Relaxed structures from a DFT study of these cases:
- bis(1-dimethylamino-2-propoxo)copper adsorbed on amorphous SiO2 with 4.1 OH per nm²
- the reaction O-H* + Cu(dmap)2 → O-Cu(dmap)* + Hdmap (Cu(dmap)2 = bis(1-dimethylamino-2-propoxo)copper) on amorphous SiO2 with 4.1 OH per nm²

They can include metastable forms and reference structures, such as a clean host or a free molecule. Learned potentials proposed many of the starting structures, and made any amorphous part.

A slab (C10CuH36N2O62Si29, net moment 1 μB), relaxed in r2SCAN+rVV10 with the first 34 atoms held:
140
Lattice="12.0481 0 0 -0.1842 12.0409 0 0 0 32.5" pbc="T T F"
H 6.495 8.504 6
H 1.397 2.37 6.221
H 5.891 4.253 6.189
H 11.44 11.547 6.236
O 0.269 11.59 6.618
O 0.771 2.226 6.933
O 8.161 3.645 7.092
H 10.634 4.226 7.212
Si 6.606 3.958 7.436
Si 6.571 8.685 7.449
Si 0.771 0.764 7.654
O 7.192 10.182 7.744
H 2.94 4.14 7.884
Si 9.444 3.98 8.027
O 5.941 2.668 8.148
O 7.549 7.546 8.092
O 5.076 8.57 8.086
O 2.237 0.405 8.21
O 6.488 5.182 8.481
O 9.145 0.083 8.704
O 11.695 0.874 8.784
O 9.067 5.368 8.81
O 3.884 10.753 8.875
O 9.703 2.679 8.951
Si 7.654 6.183 8.968
Si 7.948 10.878 9
Si 3.326 0.06 9.346
Si 10.2 1.178 9.301
Si 4.285 9.267 9.312
O 8.806 9.659 9.647
O 2.968 8.441 9.835
O 6.863 11.426 10.101
O 5.329 9.28 10.562
O 2.308 11.819 10.685
Si 3.015 4.3 9.329
O 3.012 5.895 9.463
O 4.469 1.165 9.661
Si 5.364 2.516 9.669
O 4.382 3.748 9.987
O 1.805 3.601 10.154
O 7.318 6.419 10.535
Si 2.849 7.022 10.578
O 6.52 2.621 10.816
O 10.35 1.096 10.899
Si 9.195 9.475 11.218
O 1.41 6.784 11.292
O 11.725 3.282 11.541
O 10.674 10.007 11.519
O 4.134 7.032 11.582
Si 1.29 3.317 11.664
O 9.003 7.959 11.708
Si 7.109 11.495 11.705
O 9.036 3.19 11.753
Si 10.444 2.369 11.907
Si 4.969 8.4 11.912
O 7.97 0.865 12.036
Si 7.612 2.437 12.005
Si 7.663 7.078 11.963
Si 2.002 0.282 12.134
O 8.168 10.356 12.106
O 1.947 1.918 12.209
O 0.328 11.793 12.378
O 6.412 7.99 12.495
O 1.691 4.569 12.654
O 5.866 11.343 12.733
Si 1.176 6.124 12.763
Si 11.42 10.585 12.831
O 3.99 9.261 12.862
O 7.951 6.039 13.159
O 2.764 11.623 13.258
O 10.699 1.835 13.389
O 11.726 6.149 13.38
O 0.242 9.329 13.365
O 7.143 2.759 13.522
O 1.975 7.181 13.725
O 10.379 11.236 13.911
Si 3.375 10.282 13.954
Si 1.173 8.462 14.373
Si 5.958 11.293 14.383
Si 10.345 0.724 14.511
H 8.014 10.413 14.532
H 3.193 2.115 14.716
Si 8.289 6.426 14.715
O 9.725 7.197 14.727
O 8.773 0.962 14.85
Si 7.41 1.863 14.878
H 1.582 2.868 14.879
Si 11.214 6.589 14.892
O 2.293 9.506 14.888
O 7.122 10.266 14.872
O 4.565 10.715 14.943
O 6.242 0.744 14.969
H 1.765 1.133 15.145
H 7.016 8.24 15.15
C 2.246 2.101 15.269
O 7.134 7.312 15.398
O 0.161 7.781 15.442
H 2.02 4.862 15.572
O 8.474 5.06 15.586
O 11.285 1.025 15.741
H 9.419 4.931 15.825
O 11.146 5.339 15.891
H 7.619 3.71 16.047
O 7.285 2.795 16.177
H 4.05 3.72 16.315
H 11.95 4.943 16.489
H 11.762 0.672 16.586
H 4.281 1.186 16.691
N 2.493 2.321 16.704
C 2.155 4.756 16.662
H 3.609 6.358 16.724
C 3.144 3.631 16.929
H 1.941 6.862 17.046
H 2.793 0.286 17.107
C 3.327 1.226 17.228
C 2.673 6.072 17.212
O 0.915 4.409 17.258
H 9.85 2.15 17.471
Cu 0.721 2.554 17.654
H 9.959 3.904 17.671
O 0.395 0.679 17.871
H 3.442 3.666 17.982
C 9.949 2.952 18.198
H 10.477 0.202 18.272
H 3.513 1.391 18.289
H 2.848 5.986 18.287
C 11.428 0.376 18.804
N 11.215 2.822 18.945
H 9.094 2.932 18.883
H 11.711 10.323 18.894
H 11.422 4.89 19.205
C 11.594 11.162 19.581
C 11.253 1.57 19.732
C 11.392 3.991 19.816
H 0.489 11.302 20.113
H 10.813 10.91 20.303
H 10.351 1.484 20.354
H 0.076 1.63 20.391
H 0.288 3.905 20.354
H 10.57 4.058 20.539

A slab (C10CuH36N2O62Si29, net moment 1 μB), relaxed in r2SCAN+rVV10 with the first 34 atoms held:
140
Lattice="12.0481 0 0 -0.1842 12.0409 0 0 0 32.5" pbc="T T F"
H 6.495 8.504 6
H 1.397 2.37 6.221
H 5.891 4.253 6.189
H 11.44 11.547 6.236
O 0.269 11.59 6.618
O 0.771 2.226 6.933
O 8.161 3.645 7.092
H 10.634 4.226 7.212
Si 6.606 3.958 7.436
Si 6.571 8.685 7.449
Si 0.771 0.764 7.654
O 7.192 10.182 7.744
H 2.94 4.14 7.884
Si 9.444 3.98 8.027
O 5.941 2.668 8.148
O 7.549 7.546 8.092
O 5.076 8.57 8.086
O 2.237 0.405 8.21
O 6.488 5.182 8.481
O 9.145 0.083 8.704
O 11.695 0.874 8.784
O 9.067 5.368 8.81
O 3.884 10.753 8.875
O 9.703 2.679 8.951
Si 7.654 6.183 8.968
Si 7.948 10.878 9
Si 3.326 0.06 9.346
Si 10.2 1.178 9.301
Si 4.285 9.267 9.312
O 8.806 9.659 9.647
O 2.968 8.441 9.835
O 6.863 11.426 10.101
O 5.329 9.28 10.562
O 2.308 11.819 10.685
Si 3.014 4.3 9.327
O 3.018 5.896 9.444
O 4.467 1.168 9.663
Si 5.362 2.519 9.664
O 4.377 3.748 9.987
O 1.805 3.61 10.164
O 7.338 6.423 10.537
Si 2.873 7.017 10.566
O 6.537 2.661 10.779
O 10.357 1.07 10.903
Si 9.211 9.495 11.208
O 1.43 6.775 11.277
O 10.702 10.015 11.485
O 11.745 3.253 11.569
O 4.165 7.018 11.558
O 9.07 3.17 11.696
Si 1.31 3.31 11.676
O 9.017 7.983 11.722
Si 7.035 11.476 11.747
Si 10.458 2.343 11.907
Si 4.98 8.401 11.907
Si 7.623 2.463 11.965
Si 7.68 7.091 11.959
Si 2.024 0.288 12.136
O 7.882 0.877 12.055
O 8.209 10.397 12.092
O 1.973 1.922 12.227
O 0.351 11.794 12.4
O 6.427 7.994 12.49
O 1.696 4.567 12.667
Si 1.195 6.122 12.743
O 3.945 9.213 12.836
Si 11.427 10.585 12.809
O 5.894 11.172 12.825
O 7.982 6.058 13.162
O 2.794 11.634 13.244
O 11.726 6.143 13.344
O 10.687 1.826 13.414
O 0.207 9.309 13.365
O 7.23 2.929 13.465
O 1.973 7.175 13.718
H 7.742 10.085 13.824
Si 3.402 10.282 13.909
O 10.376 11.232 13.884
Si 1.182 8.467 14.355
Si 10.255 0.691 14.485
O 6.173 0.862 14.583
Si 8.259 6.475 14.717
O 7.31 10.182 14.689
Si 6.053 11.267 14.665
O 8.721 1.024 14.849
Si 7.35 1.928 14.76
Si 11.218 6.61 14.832
O 9.726 7.191 14.777
O 2.283 9.529 14.841
O 4.548 10.666 14.948
H 7.107 8.385 15.01
O 7.133 7.454 15.31
H 4.178 1.469 15.353
O 0.173 7.758 15.425
H 2.614 0.658 15.513
H 11.786 4.607 15.737
O 8.326 5.15 15.665
O 11.137 0.874 15.841
O 11.137 5.308 15.822
H 9.234 4.935 15.932
H 11.785 0.196 16.044
C 3.291 1.374 15.972
H 2.783 2.346 16.04
H 7.453 3.729 16.022
O 7.169 2.797 16.103
O 6.181 11.423 16.508
H 4.93 8.27 16.557
H 1.393 11.29 16.748
H 8.15 10.912 16.804
H 7.062 8.872 17.073
N 3.666 0.914 17.32
H 5.406 2.099 17.359
C 7.22 10.988 17.375
Cu 4.423 11.092 17.363
C 4.816 8.262 17.64
C 1.743 11.31 17.807
H 1.702 1.461 17.931
H 3.757 8.251 17.891
C 6.86 9.585 17.868
H 7.842 0.942 18.043
C 4.509 1.939 17.954
H 3.959 2.886 18.037
H 5.318 7.372 18.037
O 2.795 10.425 17.988
C 2.439 0.667 18.119
N 5.413 9.487 18.206
H 0.232 9.923 18.444
H 11.769 11.62 18.548
C 7.399 12.017 18.478
H 7.466 9.296 18.733
C 0.561 10.934 18.688
H 4.788 1.609 18.955
H 6.661 0.103 19.05
H 2.719 0.688 19.176
H 8.192 11.713 19.165
C 5.18 9.509 19.659
H 0.86 10.953 19.739
H 4.107 9.546 19.835
H 5.607 8.612 20.126
H 5.649 10.388 20.097

A slab (C10CuH36N2O62Si29, net moment 1 μB), relaxed in r2SCAN+rVV10 with the first 34 atoms held:
140
Lattice="12.0481 0 0 -0.1842 12.0409 0 0 0 32.5" pbc="T T F"
H 6.495 8.504 6
H 1.397 2.37 6.221
H 5.891 4.253 6.189
H 11.44 11.547 6.236
O 0.269 11.59 6.618
O 0.771 2.226 6.933
O 8.161 3.645 7.092
H 10.634 4.226 7.212
Si 6.606 3.958 7.436
Si 6.571 8.685 7.449
Si 0.771 0.764 7.654
O 7.192 10.182 7.744
H 2.94 4.14 7.884
Si 9.444 3.98 8.027
O 5.941 2.668 8.148
O 7.549 7.546 8.092
O 5.076 8.57 8.086
O 2.237 0.405 8.21
O 6.488 5.182 8.481
O 9.145 0.083 8.704
O 11.695 0.874 8.784
O 9.067 5.368 8.81
O 3.884 10.753 8.875
O 9.703 2.679 8.951
Si 7.654 6.183 8.968
Si 7.948 10.878 9
Si 3.326 0.06 9.346
Si 10.2 1.178 9.301
Si 4.285 9.267 9.312
O 8.806 9.659 9.647
O 2.968 8.441 9.835
O 6.863 11.426 10.101
O 5.329 9.28 10.562
O 2.308 11.819 10.685
Si 3.017 4.3 9.329
O 3.031 5.896 9.457
O 4.468 1.163 9.658
Si 5.361 2.513 9.664
O 4.381 3.744 9.989
O 1.803 3.613 10.156
O 7.306 6.46 10.516
Si 2.859 7.021 10.572
O 6.522 2.609 10.798
O 10.344 1.099 10.898
Si 9.177 9.482 11.226
O 1.416 6.784 11.273
O 11.719 3.291 11.533
O 10.645 10.035 11.534
O 4.135 7.035 11.587
O 9.024 3.188 11.731
Si 1.284 3.322 11.664
O 9.003 7.967 11.738
Si 7.09 11.505 11.708
Si 10.436 2.379 11.901
Si 4.982 8.395 11.92
Si 7.603 2.442 11.996
Si 7.673 7.065 11.959
Si 1.988 0.286 12.128
O 7.962 0.867 12.059
O 8.131 10.347 12.109
O 1.945 1.924 12.208
O 0.306 11.82 12.369
O 6.41 7.936 12.529
O 1.684 4.576 12.656
Si 1.166 6.132 12.741
O 5.838 11.365 12.725
Si 11.387 10.629 12.842
O 4.016 9.253 12.889
O 7.987 5.907 13.024
O 2.737 11.605 13.247
O 11.704 6.176 13.325
O 10.705 1.845 13.378
O 0.214 9.376 13.38
O 7.089 2.8 13.49
O 1.94 7.194 13.722
O 10.343 11.281 13.919
Si 3.371 10.284 13.958
Si 1.136 8.48 14.366
H 7.955 10.353 14.42
Si 5.944 11.342 14.38
Si 10.32 0.773 14.522
Si 8.597 5.658 14.5
O 9.279 4.195 14.617
H 3.294 1.858 14.792
O 6.226 0.803 14.943
O 8.764 1.075 14.891
Si 7.383 1.942 14.868
H 1.746 2.74 14.9
Si 11.292 6.487 14.903
O 9.696 6.807 14.858
O 2.283 9.497 14.885
O 7.114 10.353 14.889
O 4.542 10.769 14.946
H 10.143 4.186 15.073
H 1.791 1.013 15.254
C 2.347 1.944 15.336
O 0.102 7.794 15.419
H 2.298 4.697 15.52
H 6.697 6.329 15.514
O 7.375 5.654 15.591
O 11.296 1.067 15.728
O 11.526 5.198 15.81
H 7.24 3.825 16.06
O 7.163 2.865 16.17
H 4.277 3.444 16.292
H 0.291 4.927 16.486
H 4.049 6.144 16.468
H 11.722 0.761 16.608
C 2.484 4.66 16.606
H 4.29 0.94 16.839
N 2.605 2.218 16.76
H 2.446 6.799 16.822
C 3.376 3.471 16.919
C 3.124 5.97 17.024
H 2.722 0.185 17.256
O 1.253 4.468 17.286
C 3.332 1.082 17.351
H 9.923 2.35 17.352
H 10.08 4.108 17.429
Cu 0.837 2.641 17.663
O 0.347 0.815 17.927
C 10.024 3.198 18.023
H 3.689 3.53 17.966
H 3.348 5.961 18.093
H 10.407 0.449 18.331
H 3.508 1.277 18.408
H 9.149 3.247 18.682
N 11.259 3.082 18.825
C 11.358 0.625 18.863
H 11.508 5.159 18.953
H 11.554 10.568 19.116
C 11.44 4.303 19.621
C 11.219 1.89 19.7
C 11.462 11.459 19.737
H 0.317 4.235 20.192
H 10.298 1.89 20.301
H 10.597 4.438 20.309
H 0.356 11.601 20.271
H 0.027 1.958 20.379
H 10.663 11.292 20.464

A slab (C10CuH36N2O62Si29, net moment 1 μB), relaxed in r2SCAN+rVV10 with the first 34 atoms held:
140
Lattice="12.0481 0 0 -0.1842 12.0409 0 0 0 32.5" pbc="T T F"
H 6.495 8.504 6
H 1.397 2.37 6.221
H 5.891 4.253 6.189
H 11.44 11.547 6.236
O 0.269 11.59 6.618
O 0.771 2.226 6.933
O 8.161 3.645 7.092
H 10.634 4.226 7.212
Si 6.606 3.958 7.436
Si 6.571 8.685 7.449
Si 0.771 0.764 7.654
O 7.192 10.182 7.744
H 2.94 4.14 7.884
Si 9.444 3.98 8.027
O 5.941 2.668 8.148
O 7.549 7.546 8.092
O 5.076 8.57 8.086
O 2.237 0.405 8.21
O 6.488 5.182 8.481
O 9.145 0.083 8.704
O 11.695 0.874 8.784
O 9.067 5.368 8.81
O 3.884 10.753 8.875
O 9.703 2.679 8.951
Si 7.654 6.183 8.968
Si 7.948 10.878 9
Si 3.326 0.06 9.346
Si 10.2 1.178 9.301
Si 4.285 9.267 9.312
O 8.806 9.659 9.647
O 2.968 8.441 9.835
O 6.863 11.426 10.101
O 5.329 9.28 10.562
O 2.308 11.819 10.685
Si 3.015 4.3 9.329
O 3.013 5.896 9.463
O 4.469 1.165 9.661
Si 5.364 2.516 9.669
O 4.383 3.748 9.988
O 1.805 3.602 10.155
O 7.318 6.42 10.534
Si 2.849 7.022 10.578
O 6.52 2.62 10.815
O 10.351 1.097 10.899
Si 9.195 9.476 11.218
O 1.411 6.783 11.292
O 11.726 3.282 11.542
O 10.674 10.008 11.517
O 4.135 7.033 11.582
Si 1.291 3.318 11.666
O 9.003 7.959 11.708
Si 7.109 11.496 11.705
O 9.036 3.19 11.751
Si 10.444 2.369 11.906
Si 4.969 8.4 11.912
O 7.971 0.865 12.036
Si 7.613 2.437 12.005
Si 7.663 7.079 11.963
Si 2.003 0.284 12.134
O 8.168 10.356 12.106
O 1.949 1.919 12.21
O 0.329 11.795 12.378
O 6.412 7.991 12.495
O 1.692 4.57 12.656
O 5.867 11.344 12.734
Si 1.176 6.124 12.763
Si 11.421 10.586 12.829
O 3.989 9.262 12.861
O 7.95 6.038 13.158
O 2.764 11.625 13.259
O 10.696 1.834 13.389
O 11.726 6.15 13.379
O 0.245 9.33 13.36
O 7.145 2.759 13.522
O 1.975 7.181 13.726
O 10.379 11.235 13.908
Si 3.375 10.283 13.954
Si 1.173 8.463 14.371
Si 5.958 11.294 14.383
Si 10.345 0.722 14.509
H 8.013 10.414 14.531
H 3.174 2.131 14.725
Si 8.29 6.425 14.714
O 9.723 7.2 14.725
O 8.773 0.958 14.85
Si 7.412 1.862 14.878
H 1.556 2.868 14.885
Si 11.213 6.592 14.891
O 2.292 9.507 14.888
O 7.123 10.268 14.874
O 4.566 10.714 14.943
O 6.242 0.745 14.969
H 1.755 1.135 15.15
H 7.014 8.235 15.15
C 2.227 2.106 15.277
O 7.133 7.307 15.399
O 0.159 7.785 15.439
H 2.003 4.867 15.572
O 8.48 5.058 15.583
O 11.288 1.024 15.736
H 9.427 4.932 15.819
O 11.147 5.344 15.891
H 7.631 3.709 16.043
O 7.295 2.795 16.176
H 4.032 3.721 16.316
H 11.954 4.951 16.502
H 11.749 0.682 16.593
H 4.257 1.192 16.717
N 2.47 2.331 16.711
C 2.144 4.768 16.662
H 3.599 6.371 16.695
C 3.127 3.638 16.932
H 1.937 6.874 17.042
H 2.763 0.295 17.119
C 3.297 1.235 17.244
C 2.672 6.085 17.199
O 0.905 4.431 17.267
H 9.834 2.188 17.458
Cu 0.699 2.575 17.665
H 9.951 3.943 17.654
O 0.366 0.705 17.892
H 3.425 3.676 17.984
C 9.93 2.993 18.183
H 10.441 0.242 18.272
H 3.472 1.399 18.307
H 2.865 6.004 18.271
C 11.387 0.412 18.814
N 11.186 2.859 18.945
H 9.066 2.979 18.859
H 11.66 10.358 18.917
H 11.403 4.926 19.196
C 11.534 11.197 19.6
C 11.208 1.61 19.737
C 11.361 4.031 19.812
H 0.421 11.335 20.148
H 10.299 1.531 20.349
H 10.74 10.95 20.309
H 0.025 1.667 20.405
H 0.25 3.941 20.361
H 10.53 4.107 20.525

A slab (C10CuH36N2O62Si29, net moment 1 μB), relaxed in r2SCAN+rVV10 with the first 34 atoms held:
140
Lattice="12.0481 0 0 -0.1842 12.0409 0 0 0 32.5" pbc="T T F"
H 6.495 8.504 6
H 1.397 2.37 6.221
H 5.891 4.253 6.189
H 11.44 11.547 6.236
O 0.269 11.59 6.618
O 0.771 2.226 6.933
O 8.161 3.645 7.092
H 10.634 4.226 7.212
Si 6.606 3.958 7.436
Si 6.571 8.685 7.449
Si 0.771 0.764 7.654
O 7.192 10.182 7.744
H 2.94 4.14 7.884
Si 9.444 3.98 8.027
O 5.941 2.668 8.148
O 7.549 7.546 8.092
O 5.076 8.57 8.086
O 2.237 0.405 8.21
O 6.488 5.182 8.481
O 9.145 0.083 8.704
O 11.695 0.874 8.784
O 9.067 5.368 8.81
O 3.884 10.753 8.875
O 9.703 2.679 8.951
Si 7.654 6.183 8.968
Si 7.948 10.878 9
Si 3.326 0.06 9.346
Si 10.2 1.178 9.301
Si 4.285 9.267 9.312
O 8.806 9.659 9.647
O 2.968 8.441 9.835
O 6.863 11.426 10.101
O 5.329 9.28 10.562
O 2.308 11.819 10.685
Si 3.021 4.295 9.33
O 3.04 5.892 9.451
O 4.474 1.161 9.662
Si 5.368 2.512 9.668
O 4.385 3.74 9.993
O 1.809 3.601 10.157
O 7.311 6.421 10.532
Si 2.86 7.016 10.564
O 6.54 2.621 10.797
O 10.355 1.097 10.903
O 1.412 6.777 11.249
Si 9.19 9.464 11.214
O 10.677 9.99 11.487
O 11.732 3.273 11.555
O 4.136 7.031 11.58
Si 1.298 3.317 11.67
O 8.995 7.951 11.709
Si 7.107 11.491 11.705
O 9.049 3.175 11.798
Si 10.46 2.357 11.925
Si 4.966 8.4 11.913
O 7.979 0.858 12.02
Si 7.613 2.429 12
Si 7.655 7.069 11.966
Si 2.001 0.283 12.136
O 8.166 10.349 12.107
O 1.952 1.919 12.22
O 0.322 11.79 12.357
O 6.408 7.988 12.502
O 1.689 4.58 12.644
Si 1.16 6.131 12.721
O 5.868 11.351 12.739
Si 11.424 10.569 12.795
O 3.983 9.265 12.856
O 7.938 6.017 13.149
O 11.699 6.2 13.287
O 0.245 9.326 13.344
O 2.746 11.621 13.271
O 10.746 1.811 13.414
O 7.095 2.74 13.501
O 1.968 7.176 13.69
O 10.354 11.206 13.858
Si 3.36 10.275 13.957
Si 1.161 8.444 14.354
H 7.952 10.314 14.408
Si 5.94 11.289 14.391
Si 10.282 0.675 14.457
Si 8.312 6.373 14.707
O 9.713 7.207 14.691
O 8.723 0.925 14.772
H 3.648 4.193 14.791
Si 11.2 6.557 14.832
Si 7.376 1.855 14.86
O 2.281 9.483 14.882
O 7.106 10.258 14.869
O 4.549 10.703 14.947
O 6.211 0.739 14.988
H 1.987 2.381 15.003
H 6.979 8.125 15.183
H 2.499 5.385 15.438
O 7.138 7.205 15.435
O 0.151 7.752 15.413
H 0.835 3.648 15.501
O 8.573 5.002 15.543
C 3.257 4.651 15.708
H 9.553 4.895 15.728
O 11.181 5.269 15.749
O 11.188 0.869 15.789
C 1.574 2.932 15.858
H 7.731 3.684 16.025
H 4.235 2.257 16.19
O 7.332 2.791 16.152
H 4.07 5.153 16.23
H 1.084 2.228 16.526
H 10.919 0.391 16.575
N 2.651 3.627 16.578
H 11.841 5.107 16.882
C 3.671 2.653 17.044
H 3.125 1.829 17.515
H 5.276 3.979 17.578
H 9.791 6.119 17.809
O 0.262 5.032 17.874
C 4.562 3.311 18.088
H 5.994 1.69 18.155
H -0.013 7.051 18.206
Cu 2.119 4.559 18.289
H 2.105 7.431 18.607
C 11.773 6.091 18.671
C 5.366 2.262 18.84
C 10.263 5.989 18.781
O 3.755 4.038 18.975
H 9.978 5.011 19.174
H 4.688 1.586 19.368
H 3.569 6.835 19.411
H 9.879 6.762 19.451
C 2.509 7.045 19.543
H 6.01 2.747 19.574
N 1.83 5.793 19.911
C 0.375 5.97 20.035
H 2.377 7.802 20.327
H -0.019 5.074 20.523
H 0.138 6.839 20.664
H 3.46 5.08 21
C 2.402 5.272 21.158
H 1.916 4.331 21.412
H 2.255 5.991 21.975

A slab (C5CuH23NO61Si29, net moment 1 μB), relaxed in r2SCAN+rVV10 with the first 34 atoms held:
120
Lattice="12.0481 0 0 -0.1842 12.0409 0 0 0 32.5" pbc="T T F"
H 6.495 8.504 6
H 1.397 2.37 6.221
H 5.891 4.253 6.189
H 11.44 11.547 6.236
O 0.269 11.59 6.618
O 0.771 2.226 6.933
O 8.161 3.645 7.092
H 10.634 4.226 7.212
Si 6.606 3.958 7.436
Si 6.571 8.685 7.449
Si 0.771 0.764 7.654
O 7.192 10.182 7.744
H 2.94 4.14 7.884
Si 9.444 3.98 8.027
O 5.941 2.668 8.148
O 7.549 7.546 8.092
O 5.076 8.57 8.086
O 2.237 0.405 8.21
O 6.488 5.182 8.481
O 9.145 0.083 8.704
O 11.695 0.874 8.784
O 9.067 5.368 8.81
O 3.884 10.753 8.875
O 9.703 2.679 8.951
Si 7.654 6.183 8.968
Si 7.948 10.878 9
Si 3.326 0.06 9.346
Si 10.2 1.178 9.301
Si 4.285 9.267 9.312
O 8.806 9.659 9.647
O 2.968 8.441 9.835
O 6.863 11.426 10.101
O 5.329 9.28 10.562
O 2.308 11.819 10.685
Si 3.026 4.3 9.33
O 3.019 5.895 9.459
O 4.467 1.166 9.662
Si 5.37 2.512 9.671
O 4.395 3.751 9.988
O 1.823 3.601 10.165
O 7.309 6.415 10.532
Si 2.848 7.02 10.575
O 6.523 2.603 10.822
O 10.35 1.096 10.899
Si 9.188 9.465 11.219
O 1.407 6.776 11.282
O 11.723 3.29 11.513
O 10.665 9.998 11.528
O 4.13 7.03 11.583
Si 1.285 3.32 11.666
O 8.998 7.947 11.701
Si 7.11 11.49 11.705
O 9.036 3.185 11.751
Si 10.449 2.374 11.901
Si 4.966 8.398 11.908
Si 7.618 2.426 12.013
Si 7.653 7.073 11.962
Si 1.987 0.281 12.13
O 7.979 0.853 12.05
O 8.158 10.342 12.104
O 1.933 1.918 12.225
O 0.314 11.792 12.358
O 6.408 7.994 12.489
O 1.67 4.57 12.667
O 5.86 11.341 12.726
Si 1.155 6.129 12.755
O 3.978 9.261 12.849
Si 11.402 10.596 12.837
O 7.923 6.035 13.161
O 11.695 6.166 13.349
O 2.738 11.621 13.269
O 10.733 1.863 13.387
O 0.23 9.348 13.383
O 7.156 2.75 13.529
O 1.952 7.181 13.721
Si 3.367 10.273 13.947
O 10.363 11.268 13.901
Si 1.154 8.461 14.379
Si 5.971 11.281 14.373
Si 10.401 0.758 14.53
H 3.36 1.517 14.556
H 8.029 10.406 14.563
H 2.909 3.229 14.673
Si 8.232 6.458 14.718
O 9.672 7.235 14.704
Si 11.154 6.611 14.849
O 8.843 1.038 14.909
Si 7.441 1.873 14.898
O 2.291 9.495 14.889
O 7.124 10.241 14.855
O 4.564 10.721 14.926
O 6.303 0.718 14.97
H 7.005 8.31 15.125
C 3.391 2.4 15.187
H 4.435 2.65 15.397
O 7.078 7.373 15.356
O 0.132 7.764 15.429
O 8.38 5.114 15.621
O 11.407 0.927 15.749
O 11.017 5.358 15.836
H 9.317 4.982 15.889
H 2.319 4.821 16
Cu 0.749 1.986 16.145
H 7.547 3.73 16.075
H 11.748 4.693 16.145
O 7.214 2.811 16.175
H 3.091 0.043 16.39
N 2.69 2.11 16.46
O 0.663 3.767 16.662
C 1.916 4.374 16.924
C 3.245 0.884 17.063
H 4.321 1.002 17.23
C 2.832 3.262 17.392
H 3.885 3.56 17.451
H 1.088 6.239 17.609
H 2.745 0.688 18.011
C 1.769 5.467 17.966
H 2.735 5.932 18.171
H 2.498 2.927 18.378
H 1.367 5.052 18.893
